crystal  symmetry  case  theory  remark  formation energy [eV]
RhPt  I4$_{1}$/amd, No. 141  neutral platinum-on-rhodium antisite (PtRh), supercell of 32 atoms, under platinum-rich conditions  MACE-MPA-0 (machine-learned potential)  -  0.00
AuSn$_{3}$  C2, No. 5  neutral vacant gold site (VAu) (site 2 of 3), supercell of 32 atoms, under tin-rich conditions  r2SCAN meta-GGA  doubtful: it includes the strain energy of another functional's geometry  0.78
Ru$_{2}$Rh$_{9}$Pt  P4/mmm, No. 123  neutral vacant rhodium site (VRh) (site 1 of 4), 48-atom supercell, referenced to the pure elements  r2SCAN+D3(BJ)  -  2.00
NiZnAs  F-43m  neutral Ni-on-As antisite, 24-atom cell, from the pure elements  DFT (PBEsol)  -  1.66
CaAg$_{6}$Al$_{6}$  C2/m, No. 12  neutral vacant aluminum site (VAl) (site 2 of 2), 26-atom supercell, referenced to the pure elements  optPBE-vdW  doubtful: it includes the strain energy of another functional's geometry  0.23
Ti$_{5}$Ru$_{6}$Sb  Immm, No. 71  neutral vacant titanium site (VTi) (site 3 of 3), 24-atom supercell, referenced to the pure elements  r2SCAN meta-GGA  -  3.87
Ba$_{2}$AgCu  P-1, No. 2  neutral carbon interstitial (C$_\text{i}$), 32-atom supercell, referenced to the pure elements  HSE06 hybrid DFT  doubtful: it includes the strain energy of another functional's geometry  1.97
Mg$_{3}$Pb$_{5}$S$_{7}$Se  Cm, No. 8  neutral vacant sulfur site (VS) (site 4 of 7), 48-atom supercell, referenced to the pure elements  PET-OMAD-S (machine-learned potential)  -  3.07
Rb$_{2}$AgAuH$_{6}$  I4/mmm, No. 139  neutral vacant silver site (VAg), 40-atom supercell, referenced to the pure elements  MACE-MPA-0 (machine-learned potential)  -  0.67
PbCd$_{5}$S$_{6}$  Pm, No. 6  neutral vacant sulfur site (VS) (site 4 of 6), 24-atom supercell, referenced to the pure elements  r2SCAN+SOC  doubtful: it includes the strain energy of another functional's geometry  3.10
BaZnGa  Pnma, No. 62  neutral zinc interstitial (Zn$_\text{i}$), 24-atom supercell, referenced to the pure elements  r2SCAN+SOC  -  0.84
ScTiCu$_{4}$Al$_{2}$  Fddd, No. 70  neutral vacant copper site (VCu), 32-atom supercell, referenced to the pure elements  DFT (PBEsol)  -  0.93
CoNi$_{3}$Ge$_{2}$Si$_{2}$  Amm2, No. 38  neutral vacant silicon site (VSi) (10-fold site), 32-atom supercell, referenced to the pure elements  GAM  doubtful: it includes the strain energy of another functional's geometry  3.60
NbCoGe  F-43m, No. 216  neutral vacant niobium site (VNb), 48-atom supercell, referenced to the pure elements  PET-OMat-S (machine-learned potential)  -  3.71
PtCuAl  P-3m1, No. 164  neutral vacant copper site (VCu) (site 2 of 2), 36-atom supercell, referenced to the pure elements  HSE06 hybrid DFT  doubtful: it includes the strain energy of another functional's geometry  0.14
CsKCdSn  Amm2  neutral Sn vacancy (site 1 of 2), 32-atom cell, from the pure elements  r2SCAN+D3(BJ)  doubtful  1.60
In$_{6}$AlAs$_{6}$Sb  R3m, No. 160  neutral vacant arsenic site (VAs) (site 2 of 6), 42-atom supercell, referenced to the pure elements  r2SCAN+rVV10  doubtful: it includes the strain energy of another functional's geometry  2.87
MnCr2WO8  Cmmm  neutral O vacancy (next to 1 Cr, 1 Mn and 1 W), 24-atom cell, from the pure elements  DFT (PBEsol)  not the ground state  4.02
ScPtIn2  C2/m  neutral Pt-on-In antisite (4-fold site), 32-atom cell, from the pure elements  DFT (PBEsol)  -  -0.38
Zn$_{6}$S$_{2}$Se$_{3}$Te  P-4m2, No. 115  neutral vacant zinc site (VZn) (site 3 of 3), 24-atom supercell, referenced to the pure elements  HSE06 hybrid DFT  doubtful: it includes the strain energy of another functional's geometry  4.58
La$_{2}$Ir$_{3}$Ga  R-3m, No. 166  neutral vacant gallium site (VGa), 24-atom supercell, referenced to the pure elements  rev-vdW-DF2  doubtful: it includes the strain energy of another functional's geometry  2.65
MgZrGe$_{2}$O$_{7}$  C2, No. 5  neutral vacant oxygen site (VO) (site 3 of 4), 33-atom supercell, referenced to the pure elements  r2SCAN meta-GGA  -  3.16
BaRh$_{6}$Ge$_{4}$  P-6m2, No. 187  neutral germanium interstitial (Ge$_\text{i}$), 33-atom supercell, referenced to the pure elements  r2SCAN meta-GGA  -  3.32
In$_{4}$AlP$_{4}$Sb  Cm, No. 8  neutral vacant indium site (VIn) (site 1 of 4), 30-atom supercell, referenced to the pure elements  DFT (PBEsol)  doubtful  3.81